Relaxed structures from a DFT study of Si on Ga's site at the Ga core of the Lomer edge dislocation in GaAs (F-43m)

They can include metastable forms and reference structures, such as a clean host or a free molecule. Learned potentials proposed many of the starting structures, and made any amorphous part.

The defect in the dipole's cell (As280Ga279Si, charge -1), relaxed in r2SCAN:
560
Lattice="19.9079 -20.1493 -2.0116 19.9108 20.1493 1.9971 0 0 16.0337" pbc="T T T"
Ga 19.948 -17.998 -0.008
As 22.043 -16.56 -0.009
As 18.085 -16.49 -0.005
Ga 24.438 -12.286 -0.01
Ga 20.452 -12.239 -0.006
Ga 16.549 -12.143 -0.006
Ga 12.631 -11.983 -0.003
As 26.512 -10.892 -0.011
As 18.534 -10.751 -0.005
As 22.463 -10.806 -0.007
As 10.614 -10.676 -0.001
As 14.639 -10.68 -0.003
Ga 8.632 -6.669 -0.008
Ga 12.605 -6.681 -0.005
Ga 16.499 -6.553 -0.012
Ga 20.383 -6.475 -0.006
Ga 24.397 -6.465 -0.009
Ga 28.488 -6.39 -0.01
Ga 32.565 -6.391 -0.011
As 10.625 -5.362 0
As 6.731 -5.214 -0.007
As 14.495 -5.21 -0.012
As 18.364 -5.038 -0.002
As 22.329 -5.025 -0.008
As 26.371 -4.976 -0.007
As 34.681 -4.975 -0.014
As 30.526 -4.874 -0.01
Ga 9.382 -1.225 0.006
Ga 11.813 -1.192 0
Ga 5.543 -0.817 0.001
Ga 15.689 -0.817 0.003
Ga 1.534 -0.736 0.001
Ga 19.7 -0.737 -0.006
Ga 23.738 -0.694 -0.005
Ga 37.315 -0.693 -0.015
Ga 27.795 -0.625 -0.01
Ga 33.253 -0.625 -0.011
As 19.551 -19.398 1.995
Ga 18.305 -15.082 1.999
Ga 22.259 -15.137 1.995
As 20.337 -13.657 1.999
As 24.347 -13.738 1.994
As 16.477 -13.517 1.999
Ga 18.532 -9.352 1.996
Ga 22.469 -9.361 1.998
Ga 26.508 -9.402 1.993
Ga 10.614 -9.331 2
Ga 14.63 -9.333 2
As 8.608 -8.009 1.999
As 12.626 -8.016 2.002
As 16.575 -7.922 1.996
As 20.477 -7.898 1.998
As 24.475 -7.926 1.996
As 28.508 -7.888 1.994
Ga 10.617 -4.023 2.003
Ga 6.837 -3.856 2.001
Ga 14.391 -3.854 1.999
Ga 18.173 -3.621 2
Ga 22.144 -3.592 1.996
Ga 26.238 -3.516 1.997
Ga 34.814 -3.515 1.99
Ga 30.526 -3.37 1.994
As 8.791 -2.511 2.003
As 12.439 -2.506 1.984
As 5.114 -2.21 2.003
As 16.117 -2.212 2.002
As 20.056 -2.142 1.998
As 24.067 -2.115 1.999
As 36.985 -2.114 1.988
As 28.223 -2.01 1.994
As 32.826 -2.011 1.993
Ga 8.182 1.918 2.006
Ga 13.04 1.922 2.008
Ga 4.053 2.105 2.005
Ga 17.177 2.106 1.999
Ga 21.193 2.152 2
Ga 25.107 2.217 1.995
Ga 35.943 2.216 1.992
Ga 28.788 2.673 1.997
Ga 32.259 2.672 1.991
As 10.614 3.109 2.003
As 6.242 3.471 2.003
As 14.986 3.468 2
As 19.096 3.587 2
As 23.054 3.661 1.996
As 26.765 3.933 1.997
As 34.282 3.93 1.992
As 30.524 4.272 1.994
Ga 8.603 7.72 2.002
Ga 12.632 7.721 2.002
Ga 16.7 7.857 1.997
Ga 20.688 7.911 1.996
Ga 24.591 8.009 1.997
Ga 28.508 8.167 1.995
As 10.617 9.239 2.001
As 14.63 9.256 2.001
As 18.674 9.34 1.995
As 22.605 9.4 1.997
As 26.502 9.472 1.997
Ga 24.642 13.593 1.993
Ga 16.748 13.686 1.999
Ga 20.762 13.676 1.998
As 18.815 15.126 1.998
As 22.782 15.115 1.996
Ga 19.948 -17.998 4
As 22.044 -16.561 3.999
As 18.085 -16.491 4.003
Ga 24.437 -12.286 3.999
Ga 20.449 -12.235 4.002
Ga 16.548 -12.141 4.002
Ga 12.63 -11.98 4.004
As 26.511 -10.892 3.998
As 22.463 -10.806 4.002
As 10.615 -10.671 4.005
As 14.638 -10.677 4.004
As 18.53 -10.745 4.002
Ga 8.631 -6.669 4.005
Ga 12.6 -6.672 4.004
Ga 16.501 -6.556 4.003
Ga 20.381 -6.472 4.001
Ga 24.396 -6.464 4
Ga 28.488 -6.39 3.998
Ga 32.564 -6.391 3.997
As 10.617 -5.358 4.005
As 6.725 -5.218 4.005
As 14.502 -5.216 4.005
As 18.362 -5.035 4.003
As 22.329 -5.024 4
As 26.371 -4.976 4.002
As 34.68 -4.976 3.994
As 30.526 -4.874 3.998
Ga 9.396 -1.23 4.006
Ga 11.831 -1.229 4.005
Ga 5.545 -0.817 4.007
Ga 15.684 -0.814 4.003
Ga 1.534 -0.736 4.009
Ga 19.699 -0.736 4.001
Ga 23.739 -0.694 4.003
Ga 37.314 -0.693 3.993
Ga 27.795 -0.626 3.998
Ga 33.252 -0.625 3.997
As 7.747 0.532 4.006
As 13.482 0.531 4.004
As 3.675 0.702 4.009
As 17.556 0.702 4.002
As 21.59 0.751 4.004
As 25.611 0.842 3.999
As 35.44 0.84 3.997
As 29.278 1.336 4.001
As 31.768 1.335 3.995
Ga 10.616 4.64 4.005
Ga 6.405 4.916 4.007
Ga 14.825 4.915 4.003
Ga 18.882 5.01 4.005
Ga 22.835 5.07 4.001
Ga 26.676 5.303 4.001
Ga 34.373 5.301 3.996
Ga 30.525 5.57 3.998
As 8.583 6.213 4.006
As 12.648 6.214 4.005
As 16.793 6.407 4.005
As 20.801 6.493 4.002
As 24.662 6.635 4.002
As 28.515 6.835 4
As 32.535 6.835 3.998
Ga 10.618 10.747 4.005
Ga 14.636 10.747 4.006
Ga 18.67 10.786 4.002
Ga 22.606 10.795 4
Ga 26.514 10.821 3.998
As 16.667 12.223 4.003
As 24.563 12.223 3.998
As 12.635 12.26 4.005
As 20.662 12.25 4.001
Ga 22.971 16.528 4.001
Ga 19.001 16.559 4.003
As 21.088 18.008 4.002
As 19.552 -19.397 6.004
Ga 18.306 -15.082 6.007
Ga 22.26 -15.138 6.003
As 20.338 -13.657 6.005
As 24.349 -13.74 6.004
As 16.477 -13.517 6.006
Ga 18.532 -9.352 6.008
Ga 22.469 -9.36 6.005
Ga 26.508 -9.401 6.001
Ga 10.615 -9.331 6.01
Ga 14.63 -9.333 6.008
As 8.608 -8.009 6.011
As 12.626 -8.015 6.008
As 16.575 -7.922 6.011
As 20.477 -7.898 6.005
As 24.475 -7.926 6.004
As 28.508 -7.887 6.002
Ga 10.617 -4.024 6.008
Ga 6.837 -3.857 6.01
Ga 14.391 -3.854 6.01
Ga 18.174 -3.621 6.006
Ga 22.144 -3.592 6.004
Ga 26.238 -3.516 6.006
Ga 34.814 -3.515 5.999
Ga 30.526 -3.37 6.002
As 8.791 -2.511 6.009
As 12.439 -2.506 6.025
As 5.114 -2.21 6.01
As 16.117 -2.212 6.004
As 20.056 -2.142 6.005
As 24.067 -2.116 6.007
As 36.985 -2.114 5.997
As 28.223 -2.01 6.003
As 32.826 -2.011 6.002
Ga 8.182 1.917 6.007
Ga 13.039 1.922 6
Ga 4.053 2.105 6.012
Ga 17.177 2.105 6.004
Ga 21.193 2.151 6.007
Ga 25.106 2.217 6.004
Ga 35.943 2.215 6.001
Ga 28.788 2.673 6.006
Ga 32.259 2.671 5.999
As 10.614 3.109 6.008
As 6.242 3.471 6.011
As 14.986 3.468 6.007
As 19.096 3.587 6.009
As 23.054 3.66 6.005
As 26.765 3.932 6.005
As 34.282 3.93 6
As 30.524 4.271 6.002
Ga 8.603 7.721 6.009
Ga 12.632 7.721 6.009
Ga 16.701 7.857 6.013
Ga 20.69 7.913 6.006
Ga 24.594 8.013 6.005
Ga 28.509 8.17 6.003
As 10.617 9.239 6.01
As 14.631 9.256 6.011
As 18.675 9.34 6.008
As 22.607 9.403 6.006
As 26.504 9.477 6.003
Ga 24.638 13.591 6.004
Ga 16.747 13.686 6.008
Ga 20.761 13.676 6.005
As 18.814 15.126 6.007
As 22.779 15.114 6.004
Ga 19.951 -17.997 8.008
As 22.047 -16.561 8.007
As 18.087 -16.491 8.011
Ga 24.438 -12.285 8.007
Ga 20.452 -12.238 8.01
Ga 16.549 -12.143 8.01
Ga 12.631 -11.983 8.012
As 26.512 -10.892 8.006
As 18.534 -10.751 8.008
As 22.463 -10.805 8.01
As 10.614 -10.676 8.011
As 14.639 -10.68 8.01
Ga 8.632 -6.67 8.018
Ga 12.605 -6.681 8.014
Ga 16.499 -6.553 8.018
Ga 20.383 -6.475 8.009
Ga 24.397 -6.465 8.008
Ga 28.488 -6.39 8.007
Ga 32.565 -6.39 8.006
As 10.624 -5.362 8.011
As 6.73 -5.215 8.018
As 14.495 -5.209 8.022
As 18.363 -5.038 8.008
As 22.329 -5.025 8.008
As 26.371 -4.976 8.01
As 34.68 -4.975 8.003
As 30.526 -4.873 8.006
Ga 9.382 -1.226 8.007
Ga 11.813 -1.192 8.009
Ga 5.543 -0.817 8.013
Ga 15.689 -0.818 8.004
Ga 1.535 -0.736 8.017
Ga 19.7 -0.737 8.009
Ga 23.738 -0.695 8.011
Ga 37.315 -0.693 8.001
Ga 27.795 -0.626 8.007
Ga 33.253 -0.625 8.006
As 7.741 0.538 8.014
As 13.488 0.538 8.008
As 3.675 0.703 8.017
As 17.556 0.702 8.009
As 21.589 0.751 8.012
As 25.61 0.842 8.008
As 35.441 0.84 8.005
As 29.278 1.336 8.01
As 31.768 1.335 8.003
Ga 10.617 4.645 8.005
Ga 6.408 4.912 8.016
Ga 14.815 4.9 8.018
Ga 18.878 5.009 8.013
Ga 22.833 5.069 8.008
Ga 26.675 5.303 8.009
Ga 34.373 5.301 8.003
Ga 30.525 5.57 8.006
As 8.583 6.214 8.014
As 12.648 6.214 8.014
As 16.785 6.398 8.019
As 20.799 6.491 8.01
As 24.661 6.635 8.008
As 28.515 6.835 8.006
As 32.534 6.835 8.005
Ga 10.618 10.749 8.013
Ga 14.635 10.748 8.014
Ga 18.672 10.789 8.011
Ga 22.606 10.796 8.011
Ga 26.514 10.821 8.009
As 16.667 12.224 8.012
As 24.563 12.223 8.01
As 12.635 12.261 8.014
As 20.664 12.252 8.01
Ga 22.971 16.528 8.008
Ga 19.001 16.559 8.011
As 21.088 18.008 8.01
As 19.561 -19.398 10.012
Ga 18.306 -15.082 10.015
Ga 22.261 -15.138 10.011
As 20.339 -13.658 10.014
As 24.348 -13.738 10.011
As 16.478 -13.518 10.014
Ga 18.539 -9.36 10.013
Ga 22.471 -9.361 10.014
Ga 26.509 -9.402 10.01
Ga 10.613 -9.339 10.017
Ga 14.632 -9.34 10.016
As 8.604 -8.021 10.015
As 12.626 -8.025 10.015
As 16.581 -7.934 10.013
As 20.479 -7.899 10.013
As 24.476 -7.927 10.012
As 28.508 -7.887 10.011
Ga 10.602 -4.054 10.024
Ga 6.836 -3.858 10.027
Ga 14.414 -3.865 10.042
Ga 18.182 -3.631 10.013
Ga 22.145 -3.594 10.013
Ga 26.238 -3.516 10.014
Ga 34.815 -3.514 10.007
Ga 30.526 -3.369 10.011
As 8.804 -2.514 10.013
As 12.431 -2.512 10.043
As 5.12 -2.207 10.02
As 16.126 -2.215 10.008
As 20.056 -2.142 10.013
As 24.066 -2.115 10.016
As 36.988 -2.113 10.006
As 28.222 -2.01 10.011
As 32.828 -2.01 10.01
Ga 8.194 1.919 10.014
Ga 13.003 1.909 10.003
Ga 4.058 2.106 10.02
Ga 17.17 2.103 10.012
Ga 21.189 2.151 10.016
Ga 25.104 2.217 10.012
Ga 35.944 2.216 10.009
Ga 28.788 2.673 10.014
Ga 32.259 2.672 10.007
As 10.609 3.116 10.014
As 14.968 3.447 10.031
As 6.248 3.468 10.023
As 19.09 3.585 10.018
As 23.051 3.66 10.013
As 26.764 3.932 10.013
As 34.283 3.93 10.008
As 30.524 4.271 10.01
Ga 8.604 7.721 10.017
Ga 12.63 7.723 10.017
Ga 16.702 7.86 10.017
Ga 20.688 7.912 10.014
Ga 24.591 8.009 10.013
Ga 28.508 8.167 10.01
As 10.616 9.241 10.018
As 14.63 9.257 10.019
As 18.675 9.342 10.014
As 22.605 9.4 10.014
As 26.501 9.471 10.01
Ga 24.641 13.592 10.015
Ga 16.748 13.687 10.016
Ga 20.762 13.677 10.015
As 18.815 15.126 10.016
As 22.782 15.115 10.013
Ga 19.95 -17.997 12.017
As 22.047 -16.561 12.015
As 18.087 -16.491 12.019
Ga 24.438 -12.286 12.016
Ga 20.452 -12.239 12.019
Ga 16.55 -12.144 12.019
Ga 12.631 -11.984 12.021
As 26.512 -10.892 12.014
As 18.535 -10.751 12.018
As 22.464 -10.806 12.018
As 10.614 -10.677 12.022
As 14.639 -10.682 12.02
Ga 8.622 -6.689 12.022
Ga 12.601 -6.694 12.021
Ga 16.518 -6.574 12.02
Ga 20.386 -6.477 12.018
Ga 24.398 -6.466 12.016
Ga 28.489 -6.39 12.015
Ga 32.564 -6.39 12.014
As 10.614 -5.384 12.022
As 6.726 -5.226 12.022
As 14.51 -5.244 12.022
As 18.366 -5.04 12.02
As 22.331 -5.025 12.017
As 26.372 -4.976 12.019
As 34.68 -4.975 12.011
As 30.526 -4.873 12.015
Ga 9.42 -1.274 12.023
Si 11.89 -1.319 12.019
Ga 5.571 -0.819 12.023
Ga 15.703 -0.849 12.02
Ga 1.547 -0.736 12.026
Ga 19.695 -0.741 12.018
Ga 23.735 -0.695 12.02
Ga 37.32 -0.693 12.01
Ga 27.793 -0.625 12.015
Ga 33.255 -0.624 12.014
As 7.806 0.529 12.023
As 13.433 0.474 12.021
As 3.698 0.701 12.025
As 17.542 0.703 12.018
As 21.583 0.751 12.02
As 25.607 0.842 12.016
As 35.445 0.841 12.013
As 29.278 1.336 12.018
As 31.769 1.335 12.012
Ga 10.617 4.644 12.022
Ga 6.407 4.916 12.024
Ga 14.819 4.914 12.02
Ga 18.878 5.01 12.021
Ga 22.832 5.069 12.017
Ga 26.675 5.303 12.017
Ga 34.373 5.3 12.012
Ga 30.525 5.569 12.014
As 8.584 6.214 12.023
As 12.647 6.216 12.022
As 16.789 6.405 12.022
As 20.798 6.491 12.018
As 24.66 6.634 12.017
As 28.515 6.834 12.015
As 32.535 6.834 12.013
Ga 10.618 10.749 12.022
Ga 14.634 10.748 12.023
Ga 18.671 10.789 12.019
Ga 22.603 10.793 12.018
Ga 26.509 10.813 12.015
As 16.666 12.224 12.02
As 24.561 12.219 12.016
As 12.635 12.261 12.022
As 20.663 12.251 12.018
Ga 22.974 16.527 12.018
Ga 19.004 16.559 12.02
As 21.093 18.009 12.019
As 19.552 -19.397 14.021
Ga 18.306 -15.083 14.024
Ga 22.26 -15.138 14.02
As 20.339 -13.658 14.023
As 24.349 -13.74 14.019
As 16.477 -13.518 14.023
Ga 18.54 -9.36 14.024
Ga 22.471 -9.361 14.023
Ga 26.509 -9.402 14.019
Ga 10.614 -9.339 14.027
Ga 14.633 -9.34 14.025
As 8.605 -8.021 14.029
As 12.626 -8.025 14.028
As 16.581 -7.934 14.027
As 20.479 -7.899 14.023
As 24.476 -7.927 14.021
As 28.508 -7.887 14.019
Ga 10.602 -4.053 14.02
Ga 6.836 -3.857 14.017
Ga 14.413 -3.864 14.003
Ga 18.182 -3.631 14.026
Ga 22.145 -3.594 14.021
Ga 26.238 -3.516 14.023
Ga 34.815 -3.514 14.015
Ga 30.526 -3.369 14.019
As 8.804 -2.513 14.033
As 12.431 -2.511 13.998
As 5.12 -2.206 14.026
As 16.126 -2.215 14.033
As 20.056 -2.142 14.023
As 24.066 -2.115 14.024
As 36.988 -2.113 14.014
As 28.222 -2.01 14.019
As 32.828 -2.01 14.018
Ga 8.193 1.92 14.033
Ga 13.003 1.909 14.039
Ga 4.058 2.106 14.03
Ga 17.171 2.103 14.025
Ga 21.189 2.151 14.025
Ga 25.104 2.217 14.021
Ga 35.944 2.216 14.018
Ga 28.788 2.673 14.022
Ga 32.259 2.672 14.016
As 10.609 3.116 14.031
As 14.968 3.447 14.009
As 6.247 3.469 14.026
As 19.09 3.585 14.025
As 23.051 3.66 14.021
As 26.764 3.932 14.021
As 34.283 3.93 14.016
As 30.524 4.271 14.019
Ga 8.604 7.721 14.027
Ga 12.63 7.722 14.027
Ga 16.702 7.86 14.025
Ga 20.688 7.911 14.022
Ga 24.591 8.009 14.022
Ga 28.508 8.166 14.02
As 10.616 9.241 14.027
As 14.63 9.257 14.027
As 18.675 9.342 14.022
As 22.605 9.4 14.022
As 26.502 9.471 14.02
Ga 24.634 13.586 14.02
Ga 16.747 13.686 14.024
Ga 20.761 13.676 14.023
As 18.815 15.126 14.024
As 22.78 15.114 14.021
As 7.741 0.539 16.033
As 13.488 0.538 16.034
As 3.675 0.703 16.034
As 17.556 0.703 16.028
As 21.59 0.752 16.029
As 25.61 0.842 16.024
As 35.441 0.841 16.022
As 29.278 1.336 16.026
As 31.768 1.335 16.02
Ga 10.617 4.645 16.039
Ga 6.408 4.913 16.032
Ga 14.815 4.9 16.022
Ga 18.878 5.009 16.029
Ga 22.833 5.069 16.026
Ga 26.675 5.302 16.026
Ga 34.373 5.3 16.021
Ga 30.525 5.569 16.023
As 8.583 6.214 16.032
As 12.648 6.214 16.03
As 16.784 6.398 16.024
As 20.798 6.491 16.025
As 24.661 6.634 16.026
As 28.515 6.834 16.024
As 32.535 6.834 16.023
Ga 10.618 10.748 16.031
Ga 14.635 10.748 16.031
Ga 18.672 10.789 16.027
Ga 22.604 10.793 16.027
Ga 26.509 10.814 16.025
As 16.667 12.224 16.028
As 24.561 12.219 16.025
As 12.635 12.261 16.03
As 20.663 12.251 16.027
Ga 22.974 16.527 16.025
Ga 19.004 16.559 16.028
As 21.093 18.009 16.027
